First-principles data

formula; symmetry; functional; result
orthorhombic ZrTaCo2; Amm2; DFT-r2SCAN; "unscreened Drude plasma energy 3.87 eV; minimum unscreened plasma energy over polarizations 3.20 eV; energy of the lowest plasmon mode 17.51 eV; solar absorptance of an opaque sample 42 %; daylight transmittance of a 10 nm film 18 %; hyperbolic bandwidth 0.00 eV"
monoclinic KBeGaCl4; P21/m; r2SCAN+rVV10; formation energy per atom -1.6 eV per atom
orthorhombic MgGaAl4; Cmmm; DFT-r2SCAN; "elastic constant C44 28.7 GPa; elastic constant C55 43.8 GPa; elastic constant C66 37.1 GPa"
orthorhombic KGd2AgSe4; Cmcm; r2SCAN+rVV10; mean local plus induced spin moment per Gd atom 7 Bohr magnetons
TmFe2Ge2; I4/mmm; DFT-r2SCAN; "interband part of Im ε(ω) at a photon energy of 3 eV 10; interband part of Im ε(ω) at a photon energy of 5 eV 9.6"
MnAgAuGa; P-4m2; DFT-r2SCAN; "Bader partial charge averaged over Mn sites 0.91 e; Bader partial charge averaged over Ag sites -0.26 e; Bader partial charge averaged over Au sites -1.00 e; Bader partial charge averaged over Ga sites 0.36 e"
monoclinic (ClO2)SbF6; P2/c; r2SCAN+rVV10; "antimony 5s occupation number per atom 0.6; mean energy of the filled antimony 5s states measured from the valence band edge -6.48 eV; antimony 5p occupation number per atom 0.8; mean energy of the filled antimony 5p states measured from the valence band edge -3.32 eV; chlorine 3p occupation number per atom 2.7; mean energy of the filled chlorine 3p states measured from the valence band edge -6.49 eV"
LaRu2Ge2B; P4/mmm; DFT-r2SCAN; "lanthanum 5d occupation number per atom 2.2; lanthanum 5d band centre (filled states only, Fermi level at zero) -3.22 eV; lanthanum 4f occupation number per atom 0.2; lanthanum 4f band centre (filled states only, Fermi level at zero) -2.24 eV; ruthenium 4d occupation number per atom 7.3; ruthenium 4d band centre (filled states only, Fermi level at zero) -3.28 eV"
KCrH2F6; C2/c; DFT-HSE06; theoretical E_g (direct) 5.38 eV
monoclinic CuSe2O5; P21/c; DFT-r2SCAN; theoretical energy band gap 1.6 eV
C10H8N2O4S; P-1; r2SCAN+rVV10; "Bader partial charge averaged over C sites 0.21 e; Bader partial charge averaged over H sites 0.25 e; Bader partial charge averaged over O sites -1.39 e; Bader partial charge averaged over N sites -1.27 e; Bader partial charge averaged over S sites 4.03 e"
Y3FeNi8; R-3m; DFT-r2SCAN; Fe atomic magnetic moment μ(Fe) 2.82 Bohr magnetons